## AuAsTe in Pnma, orthorhombic
mBEEF results
remark: doubtful: it includes the strain energy of another functional's geometry
formation energy: -0.10 eV/atom

## CdLiAgSiSe$_3$S in P1, triclinic
r2SCAN results
formation energy: -0.74 eV/atom

## platinum ditelluride (PtTe$_2$) in P6$_3$mc, hexagonal, nanosheet, thickness 1 layer
LDA results
remark: doubtful: it includes the strain energy of another functional's geometry
formation energy: -0.28 eV/atom

## InBaAs in Pnma, orthorhombic
r²SCAN-L results
remark: doubtful: it includes the strain energy of another functional's geometry
formation energy: -0.95 eV/atom

## MgCdS2 in Pna21
LDA results
remark: doubtful: it includes the strain energy of another functional's geometry
formation energy: -1.09 eV/atom

## NbWTe₄ in #8
r²SCAN+rVV10 results
remark: doubtful: it includes the strain energy of another functional's geometry
formation energy: -0.29 eV/atom

## SnBaGe in P2/c, monoclinic
PET-OMat-S (machine-learned potential) results
formation energy: -0.53 eV/atom

## Rh$_3$Ru in P6$_3$/mmc, hexagonal
HSE06 results
remark: doubtful: it includes the strain energy of another functional's geometry
formation energy: 0.09 eV/atom

## CrTa$_2$S$_5$Se in Cm, monoclinic
rVV10 results
formation energy: -0.95 eV/atom

## Sc$_2$GeTe$_4$ in I$\bar{4}$m2, tetragonal
r2SCAN results
formation energy: -0.94 eV/atom

## Ga$_5$NiCoLa in Imm2, orthorhombic
PET-OMat-S (machine-learned potential) results
formation energy: -0.48 eV/atom

## Zn$_2$Rh$_5$Ti in I4/mmm, tetragonal
r2SCAN results
formation energy: -0.53 eV/atom

## Sn$_3$Sc$_8$GeSe$_4$ in R$\bar{3}$m, rhombohedral
LDA results
remark: doubtful: it includes the strain energy of another functional's geometry
formation energy: -1.24 eV/atom

## Hf$_3$S$_3$Se$_2$Te in R3, rhombohedral, nanosheet, thickness 1 layer
LDA results
remark: doubtful: it includes the strain energy of another functional's geometry
formation energy: -1.42 eV/atom

## PtSn$_2$Hf$_2$Se$_{10}$ in Cm, monoclinic
rVV10 results
formation energy: -0.68 eV/atom

## MoTiS$_2$Se$_2$ in Pm, monoclinic
r2SCAN results
remark: doubtful: it includes the strain energy of another functional's geometry
formation energy: -1.04 eV/atom

## ordered Mg$_{0.5}$Zn$_{0.5}$S in Pnma, orthorhombic
mBEEF results
remark: doubtful: it includes the strain energy of another functional's geometry
formation energy: -1.17 eV/atom

## MgCd2Zn2S5 in Cm
r2SCAN results
formation energy: -1.05 eV/atom

## Hf$_7$C$_2$N$_5$ in I4/mmm, tetragonal
LDA results
remark: doubtful: it includes the strain energy of another functional's geometry
formation energy: -2.06 eV/atom

## MnCu$_4$TeSe$_3$ in Cm, monoclinic
PBEsol results
formation energy: -0.16 eV/atom

## SnHgLa$_4$Ag$_2$ in Pmmm, orthorhombic
LDA results
formation energy: -0.47 eV/atom

## Cu$_4$NiCo$_7$ in P3m1, trigonal
PBEsol results
formation energy: 0.04 eV/atom

## Ni$_4$Co$_5$Ir in P3m1, trigonal
PBEsol results
remark: doubtful
formation energy: 0.05 eV/atom

## CdCs$_2$GeS$_2$O$_2$ in C2, monoclinic
r2SCAN results
formation energy: -1.34 eV/atom

## Ni$_2$Pt$_3$Fe$_4$ in C2/m, monoclinic
BEEF-vdW results
remark: doubtful: it includes the strain energy of another functional's geometry
formation energy: -0.13 eV/atom

## Sn$_3$Ti$_2$Se$_{10}$ in C2/m, monoclinic
LDA results
remark: doubtful: it includes the strain energy of another functional's geometry
formation energy: -0.61 eV/atom

## MnPSe$_4$ in C2/m, monoclinic
PBEsol results
remark: doubtful: it includes the strain energy of another functional's geometry
formation energy: -0.25 eV/atom

## Hg$_2$SiTe$_4$ in I$\bar{4}$2m, tetragonal
LDA results
remark: doubtful: it includes the strain energy of another functional's geometry
formation energy: -0.04 eV/atom

## Cd$_5$ZnSe$_3$Te$_3$ in Pm, monoclinic
PET-MAD-S 1.6 (machine-learned potential) results
formation energy: -0.65 eV/atom

## Ni$_2$PdPtSi$_3$Ge in Pm, monoclinic
MACE-MPA-0 (machine-learned potential) results
formation energy: -0.52 eV/atom

## TiMo2NbTe8 in Pmm2
mBEEF results
remark: doubtful: it includes the strain energy of another functional's geometry
formation energy: -0.38 eV/atom

## Ni$_{12}$PtFeCo$_4$ in P$\bar{1}$, triclinic
HSE06 results
remark: doubtful: it includes the strain energy of another functional's geometry
formation energy: -0.14 eV/atom